We ran r²SCAN on TaRhSi (space group Pnma) and found that its ΔH_f is -0.89 eV per atom.

When tetragonal lead tin fluoride is calculated with r2SCAN+rVV10, the ΔH_f is -2.53 eV per atom.

We ran r2SCANh on Zn8Ge4Si4P15N (space group P1) and found that its ΔH_f is -0.34 eV per atom.

We ran HSE06+D3 on TiW₇S₁₆ (space group P6̄m2) and found that its ΔH_f is -0.93 eV per atom.

We ran HSE on cubic yttrium oxide (space group Ia3̄) and found that its ΔH_f is -3.72 eV per atom. Measurements on Y2O3 (Ia-3) find a formation enthalpy of -1905.3 kJ/mol (298 K).

We ran r2SCAN+rVV10 on stannite copper zinc germanium sulfide and found that its ΔH_f is -0.57 eV per atom.

When Gd₃Te₄ (space group C2/m) is calculated with r²SCAN, the ΔH_f is -1.66 eV per atom.

We ran HSE on HgGaSbTe (space group R3m) and found that its ΔH_f is -0.26 eV per atom.